First-principles data

Task: estimate the r2SCAN+rVV10 result for one V atom on free-standing monolayer 1H-MoS2 with three empty S columns about one ring (remark: not checked against measurements; leaving the opening costs more).
Answer: trans-sheet penetration energy barrier measured from the as-landed position 1.57 eV

Q: What does DFT (PBEsol) give for atomic iodine adsorbed on the (111) surface of cubic copper (#225) (hcp-hollow adsorption of I midway between close-packed steps (type B, triangular microfacet), 3-fold coordinated by terrace Cu, I–I spacing 7.6 Å in the step direction, unreconstructed vicinal (332) with 11.7 Å terraces) (remark: converged only to about 0.04 eV)?
A: The work function minus that of the bare surface is -0.15 eV.

Task: estimate the HSE06 ΔSCF on r2SCAN geometries result for the Ga-H pair (Ga_Sb–H_i) in zinc-blende gallium(III) antimonide (#216) (charge -1, atom: Ga with 1 H at 1.71 Å and 3 Ga at 2.42 Å, part of the defect) (remark: such values missed their lab check, which had only other elements; one k-point can split like atoms by about 0.3 eV).
Answer: Ga 2p core-electron binding energy shift (ΔCEBE) relative to the pristine lattice -1.06 eV

Q: What does PBEsol ΔSCF on r2SCAN+rVV10 geometries give for an N atom (in C16H41N4Nb; bonded to H, 2 C and Nb; donating an H bond to O; N-C 1.48 to 1.50 Å, N-Nb 2.29 Å) of reacted Nb(NtBu)(NEt2)3 (turned into C16H41N4Nb (with H2 from the slab, on O)) on silanol-terminated SiO2 (α-cristobalite, (101) face) with 4.9 single ≡Si–OH sites per nm² (surface coverage 0.61 nm⁻²) (remark: not checked against measurements; other products may be lower)?
A: The core-level N 1s binding-energy shift (relative to N bonded to 2 C and Nb in gaseous Nb(NtBu)(NEt2)3, a mean over 3 such atoms) is 1.97 eV.

Q: What does PBEsol on HSE06 geometries give for the Si-vacancy pair (Si_Zr–V_O) in m-zirconium oxide (charge -1, spin 1/2, on the O site with 3 Zr at a mean 2.09 Å, about C1 symmetry, nucleus: Zr with 7 O at 2.04 to 2.29 Å, 3.41 Å from the atom with the most spin)?
A: The e²qQ/h (⁹¹Zr) is -20.6 MHz and the ∫(ρ↑ − ρ↓) dV over the atom's Voronoi cell is 0.015 electrons.

Task: estimate the hybrid DFT (HSE06) result for the Ca-N pair (Ca_Hf–N_O) in monoclinic hafnium dioxide (#14) (charge +1, spin 1, on the O site with 3 Hf at a mean 2.08 Å, about C1 symmetry, nucleus: Hf with 7 O at 2.03 to 2.36 Å, 3.13 Å from the atom with the most spin) (remark: the isotropic part lacks core polarization).
Answer: hafnium-177 hyperfine interaction tensor eigenvalue closest to zero 10.7 MHz, principal component of A(¹⁷⁷Hf) with the second-largest magnitude 10.9 MHz and ¹⁷⁷Hf principal hyperfine coupling constant (largest in magnitude) 15.8 MHz

Task: estimate the rev-vdW-DF2//r2SCAN+rVV10 result for the reaction Sb2(g) → Sb2* (adsorption of a growth species) on clean InP(001)-2×4 with heterodimers (A_cell = 2.77 nm²) (remark: not checked against measurements; a bond of the slab itself opens).
Answer: E_adsorption (negative means bound) -3.08 eV

Q: What does optB88-vdW//rev-vdW-DF2 give for Al(N(CH3)2)2(Me-amd) adsorbed on Al-terminated Ni2Al3(10-11) (Me-amd: N,N'-dimethylacetamidinate) (remark: the same calculation in rev-vdW-DF2 missed its lab check)?
A: The chemisorption or physisorption energy (negative if bound) is -3.33 eV and the ΔE_form (ref. Al(s), CH4(g), NH3(g), H2(g)) is 2.97 eV.

Q: What does harmonic transition-state theory on r2SCAN+rVV10//rev-vdW-DF2 give for the decomposition of surface-bound HCHO to surface-bound CH2 and O on Ir(111) with 7.8 coadsorbed CO per nm² (slab cell with a surface area of 1.03 nm²) (remark: the same calculation in rev-vdW-DF2 missed its lab check on clean surfaces' barriers; the layer rearranges into a higher form than its reference, and a lower one may exist)?
A: The log10 k_fwd (s⁻¹) at 200 °C is 1.0, the log10 k_fwd (s⁻¹) at 300 °C is 3.1, the log10 k_fwd (s⁻¹) at 400 °C is 4.6, the 300 °C reverse rate constant per site at unit coverages, log10(k/s⁻¹) is 3.2 and the log10 of the reactive sticking probability at 300 °C, assuming no blocking by the layer is -6.3.

Q: What does r2SCAN ΔSCF on r2SCAN+rVV10 geometries give for a C atom (in C2H5; bonded to 2 H and C, and to Al of the surface) of reacted ZnEt2 (split into C2H5Zn (on F) and C2H5 (on Al)) on F-covered AlN(0001) (3 F per 4 topmost Al) (surface coverage 1.00 nm⁻²) (remark: not checked against measurements; the slab has an unscreened polarization field; other products may be lower)?
A: The C 1s binding energy shift referenced to C bonded to 2 H, C and Zn in gaseous diethylzinc is -0.53 eV, the initial-state contribution to the C 1s core-level shift relative to C bonded to 2 H, C and Zn in gas-phase ZnEt2 is 0.53 eV and the final-state (screening) part of the C 1s shift (relative to C bonded to 2 H, C and Zn in gaseous ZnEt2) is -1.06 eV.

Task: estimate the DFT (r2SCAN) result for the Ag-P pair (Ag_Cd–P_Te) in zinc-blende cadmium(II) telluride (#216) (defect charge of +2) (remark: such values missed their lab check, which had only other elements).
Answer: average change in tellurium 3d binding energy from its perfect-crystal value for 2 atoms 3.3 Å from the defect center (initial-state approximation) 1.08 eV, initial-state Te 3d core-level binding energy shift relative to the pristine crystal for an atom 4.1 Å from the defect center 0.15 eV, initial-state Cd 3d core-level binding energy shift relative to the pristine crystal for an atom 4.2 Å from the defect center 0.80 eV, average change in cadmium 3d binding energy from its perfect-crystal value for 2 atoms 4.4 Å from the defect center (initial-state approximation) 0.85 eV, initial-state Cd 3d core-level binding energy shift relative to the pristine crystal for an atom 4.6 Å from the defect center 0.59 eV and average change in cadmium 3d binding energy from its perfect-crystal value for 2 atoms 4.9 Å from the defect center (initial-state approximation) 0.43 eV

Q: What does hybrid DFT (HSE06) give for a vacant In site near the interface of Al2O3 with In-terminated InP(001) (9.4 Å into the InP from interface 2, the lower cation-terminated (001) face of InP against Al2O3, at a site bonded to 4 P) (remark: one site in one model; a metastable level; this method missed its lab check)?
A: The vertical trap level above E_V of InP, charge state -2 → -3 is 1.46 eV, the Franck-Condon shift in the final state of the -2 → -3 charge transition is 0.45 eV, the vertical trap level above E_V of InP, charge state -3 → -2 is 0.75 eV, the Franck-Condon shift in the final state of the -3 → -2 charge transition is 0.26 eV and the ΔQ (-2/-3) is 4.7 amu^½ Å.